TiSi in Cmmm, +1.5% biaxial strain in the (010) plane; RPBE; lowest zone-center optical phonon frequency (negative if imaginary): 139.9 cm-1
Al2PAs in R3m; PBEsol; lowest zone-center optical phonon frequency (negative if imaginary): 85.47 cm-1; average ε_∞: 8.937
K4PBr in R-3m; r²SCAN; lowest zone-center optical phonon frequency (negative if imaginary): 49.66 cm-1
HfSiC2 in P6_3mc; PBE; lowest zone-center optical phonon frequency (negative if imaginary): 18.70 cm-1